Within r2SCAN-D4/SMD//B3LYP-D4 with 12 explicit outer waters, the anation of [Co(H2O)6]³⁺ by C6H4N3⁻ in aqueous medium to yield [Co(C6H4N3)(H2O)5]²⁺ and H2O (ligand, in any protonation state: benzotriazole) (remark: the same calculation in ωB97M-V/SMD missed its lab check; the method's mean absolute error on like measurements is 1.9 log units; a ligand is largely a radical, so the oxidation state is only formal; a species' energy may be somewhat high, as it was relaxed in another filling of its open shell) is found to have a binding constant expressed as log10 K at 25 °C of -5.6. An O atom (bonded to 3 In and 1 Zn; 3.33 Å from the defect) at an O vacancy (charge 0; the missing O was bonded to 2 In and 2 Zn; nearest metals In at 1.8 Å, Zn at 2.0 Å, Zn at 2.1 Å, In at 2.4 Å and Zn at 3.2 Å) in amorphous In-Ga-Zn oxide (In:Ga:Zn = 3:1:1) was studied in DFT-r2SCAN (remark: not checked against measurements; a learned potential made the glass; with the core hole its sign may differ), where its initial-state O 1s binding energy relative to the average for oxygen in the defect-free film equals -0.01 eV and its initial-state ΔBE(O 1s) vs. the same atom without the defect equals 0.09 eV. Within r2SCAN on HSE06 geometries, Cu on Si's site in diamond cubic Si in Fd-3m (charge +1, spin 1, about C3v symmetry, nucleus: Si with 3 Si at 2.34 to 2.38 Å and 1 Cu at 2.35 Å, 2.35 Å from the atom with the most spin, mean of 3 alike) (remark: the ground state is unsure; the isotropic part lacks core polarization) is found to have an A_iso(²⁹Si) of -47.3 MHz and a ²⁹Si anisotropic hyperfine parameter b (with A∥ = a + 2b) of -13.6 MHz. Within RPBE//r2SCAN+rVV10, the reaction nPrCOOH → C4H7O* + O* + H* (in which further bonds part too; nPrCOOH = butanoic acid) on clean W(110) surface (1.13 nm² cell) (remark: not checked against measurements; other bonds change too) is found to have an energy of the adsorbed products relative to the separated reactants, with surface annealing of -3.06 eV. Within a collision-limit estimate on ωB97M-V//PBE0-D3(BJ), the gas-phase reaction Ga(iBu)Cl2 → GaCl2 + iBu (remark: not checked against measurements) is found to have a log10(k∞,max/s⁻¹) at 200 °C of -13.6, a log10(k∞,max/s⁻¹) at 300 °C of -7.7 and a log10(k∞,max/s⁻¹) at 400 °C of -3.6. [Cu(H3SiO4)(H2O)5]+ (solvent: water) (octahedral, doublet, ligand bound by 1 O, protonated at O ×3; ligand, in any protonation state: silicate) was studied in B3LYP-D4/C-PCM with no outer waters, where its harmonic wavenumber of the highest-frequency mode equals 3844 cm-1. Within r2SCAN ΔSCF on r2SCAN+rVV10 geometries, a Hf atom (bonded to H and 12 C) of intact adsorbed HfCp2Me2 on Ru(0001) with a quarter monolayer of atomic oxygen adsorbed at hcp hollows in a (2×2) arrangement (coverage 0.99 per nm²) (remark: its lab check passed, but had no case like this; its calibration, in a metal, may not carry over; at best metastable, as a reacted form is lower; less sure for a transition metal in a compound) is found to have a Hf 4f7/2 core-level binding energy relative to E_F (calibrated against one experimental peak) of 15.96 eV. ion-pair production in the gas phase (e + GeBr2I → GeBr2⁺ + I⁻ + e) was studied in PBE0-D3(BJ)//ωB97X-D3(BJ) (remark: not checked against measurements), where its thermodynamic threshold energy at 0 K equals 7.61 eV. The reaction O-H* + WF6 → O-WF5* + HF (first ligand exchange) on amorphous InGaZnO4 surface with an OH density of 6.9 nm⁻² (1.16 nm² cell) was studied in rev-vdW-DF2//r2SCAN+rVV10 (remark: r2SCAN+rVV10 missed its lab check on barriers; a lower path may exist; one patch of a glass that a learned potential made; other bonds change too), where its activation barrier from the adsorbed state equals 0.33 eV, its ΔE_TS with reactants at infinite separation as reference equals -1.03 eV, its reverse barrier height with respect to the products in their adsorbed state equals 0.44 eV and its overall energy barrier including desorption (largest rise from any state to a later one) equals 0.75 eV. Within RPBE//rev-vdW-DF2, the reaction cyclo[C(CH2CH3)(SiI)CHCHCHCH]* → (EtCp)* + SiI* on Si-terminated CoSi2(111) is found to have an intrinsic activation energy of the surface step, from the adsorbed reactant of 0.54 eV. Within DFT-r2SCAN, the Σ11 (113)[1-10] symmetric tilt grain boundary in rock-salt MgO is found to have a largest interstitial void radius, measured to the nearest nucleus of 2.34 Å. the gas-phase DEA reaction CrOCl3 + e⁻ → CrOCl2⁻ + Cl was studied in CCSD(T)//ωB97X-D3(BJ) (remark: not checked against measurements; some of this molecule's thresholds have a large triples correction), where its thermodynamic threshold energy at 0 K equals -0.41 eV. Within HISS, a substitutional nitrogen impurity (N_O) in an amorphous oxide of In and Zn in the atomic ratio 1:5 (mean over sites) (remark: a learned potential made the glass; not checked against measurements, and a related check on crystals missed; a single hole may be bound too weakly) is found to have a U_eff of -0.20 eV. Within optB88-vdW//rev-vdW-DF2, the reaction (CH3)2NNH2* + O* → CH3N(CH2)NH2* + OH* on Mo(110) (remark: not checked against measurements) is found to have a reaction energy with each species adsorbed separately of 0.44 eV. Within RPBE//rev-vdW-DF2, the reaction CH2NH2* → CH2NH* + H* on Al-terminated RuAl(100) (remark: not checked against measurements) is found to have a reaction energy with each species adsorbed separately of 0.35 eV. Within ωB97M-V//ωB97X-D3(BJ), the gas-phase ion-pair formation e⁻ + RhH2Cl → RhHCl⁺ (rearranged) + H⁻ + e⁻ (remark: not checked against measurements; unsure, as CCSD(T) disagrees; a species has a lower, rearranged form) is found to have a thermodynamic threshold energy at 0 K of 9.75 eV. A H–F defect pair (H_i–F_i) in α-quartz SiO2 (net spin 1 μB at charge -1 and 0 μB at charge -2) was studied in DFT-r2SCAN (remark: one charge is never the lowest (negative U); the pair isn't bound at some charges; this method missed its lab check), where its (-1/-2) level relative to the valence band maximum equals 4.44 eV and its (-1/-2) level's depth below the conduction band minimum equals 2.17 eV. Within PBEsol + defect scattering theory, off-center substitutional N at the Si site in orthorhombic Si2 Ti1 in No. 70 (with a the shortest axis and c the longest) (remark: not checked against measurements) is found to have an orientationally averaged specific residual resistivity (dilute limit) of 28.2 μΩ cm per at.%. the third intermediate in the aqueous cleavage of the Si-N bond of Si(NH2)2(OH)-NHSiH3 (a cluster model of silicon nitride) by HF with H3O⁺ (3 further explicit waters, etchant at 1 mol/L, its parts already together, associative path; at this point: adduct) was studied in B3LYP-D4/C-PCM, where its Si-N bond distance (bond to the leaving group) equals 1.798 Å, its silicon–fluorine distance in the new bond equals 1.709 Å and its entering group–reaction centre–leaving group bond angle equals 174 °. Within HSE06 ΔSCF on r2SCAN+rVV10 geometries, a surface Ga atom (bonded to 3 As, and to N of the adsorbate; 0.4 Å below the adsorbate-free surface's top heavy atom) beside intact adsorbed pyridine on bare GaAs(110) (coverage 0.74 per nm²) (remark: its lab check passed, but had no case like this; its calibration, in a metal, may not carry over) is found to have a binding energy E_b of the gallium 2p3/2 level with respect to the vacuum level of the surface without adsorbates (calibrated to one measured line) of 1121.93 eV. Within LAK + Boltzmann transport with a constant mean free path, Heusler Ni2ZrIn in Fm-3m (r2SCAN structure) (remark: the same calculation in r2SCAN missed its lab check; the mean Hall coefficient's sign depends on the scattering that is assumed) is found to have a weak-field ordinary Hall coefficient at 295 K of -0.042 ×10⁻¹⁰ m³/C. The reaction Si-O + H2O → Si-OH + H-O of one molecule with one Si-O bond in organosilicate glass (SiCOH) with 25% of its bridges as Si-CH2-Si (Si32C16O48H32 model) (at one 1.63 Å bond picked as typical, with the attacked Si bonded to 2 O and 2 C, and the leaving O to 2 Si at an angle of 145° to the bond, in the product) was studied in r2SCAN+rVV10 (remark: the glass is a bond-switching model), where its Bader charge on the attacked Si atom equals 3.01 e, its Bader effective charge of the departing O atom equals -1.48 e, its AIM charge on the oxygen atom from the reactant molecule equals -1.46 e and its AIM charge on the hydrogen atom being transferred equals 0.66 e. Within RPBE//rev-vdW-DF2, cleavage of hydrogen from surface-bound CH3NH, with CH2NH and H both staying adsorbed, on Mo5Si3(110) terminated by silicon (remark: not checked against measurements) is found to have a reaction energy with each species adsorbed separately of 0.23 eV. Ti on the Ga site (Ti_Ga) in corundum-type Ga2O3 (charge +1, no free-carrier scattering, averaged over directions) was studied in PBEsol (partly with r2SCAN force constants) + T-matrix and Boltzmann transport (remark: the same calculation in r2SCAN missed its lab check on dopants that give free carriers; the defect's scattering is probably a little low), where its threshold defect concentration (10% decrease in lattice thermal conductivity κ_lat, 300 K) equals 3.4e+20 cm⁻³. Sn on the Zn site (Sn_Zn) in Se1 Zn1 was studied in DD-RSH-CAM (remark: a charge may not be stable), where its emission bandwidth at 300 K for hole capture by a center of charge +1 equals 0.40 eV. the gas-phase dissociative electron attachment e⁻ + Si(CH2SiMe3)(OMe)3 → Si(OMe)3⁻ + CH2SiMe3 was studied in ωB97M-V//ωB97X-D3(BJ) (remark: not checked against measurements), where its thermodynamic threshold energy at 0 K equals 2.78 eV. the gas-phase reaction SiMe3(NEt2) → SiMe2(NEt2) + Me was studied in CCSD(T)//PBE0-D3(BJ), where its BDE at 298 K equals 376.1 kJ/mol. Within ωB97M-V//ωB97X-D3(BJ), Br atom loss from gaseous SiClBr2 to form SiClBr (remark: not checked against measurements) is found to have a bond dissociation energy at 0 K of 1.97 eV. A Ga atom (bonded to 5 O at 1.82 to 2.16 Å) in amorphous Ga-Zn oxide (Ga:Zn = 2:1) (defect-free, quenched sample 1) was studied in LAK on r2SCAN geometries (remark: such values missed their lab check; a learned potential made the glass; the sign means little, as η is near 1), where its C_Q (e²qQ/h) of ⁷¹Ga equals -21.3 MHz. self-trapped holes (peroxide, charge state +2) in amorphous In-Ga-O (In:Ga = 1:2) (mean over sites at the top of the valence band) was studied in DFT-r2SCAN (remark: a learned potential made the glass; not checked against measurements, and a related check on crystals missed), where its (+2/0) level's depth below the conduction band minimum equals 1.58 eV and its (+2/0) level relative to the valence band maximum equals 0.26 eV. Within PBEsol + defect scattering theory, a substitutional Pt dopant (Pt_Ir) in cubic Ir in No. 225 (remark: spin-orbit coupling would change it) is found to have a specific residual resistivity (dilute limit) of 0.646 μΩ cm per at.%. Within optB86b-vdW on r2SCAN geometries, vacancy-mediated migration of La in tetragonal Si2 W1 in No. 139 (on Si's site, paired with a vacancy of Si, rich limits set by the pure elements or spontaneous vacancies, ignoring other compounds) (remark: the same calculation in r2SCAN missed its lab check; may not be converged with the cell's size; an upper bound; diffusion in real samples may be far faster) is found to have an E_a for diffusion, equilibrium c_v, W-rich of 1.03 eV and an E_a for diffusion, equilibrium c_v, Si-rich of 1.49 eV.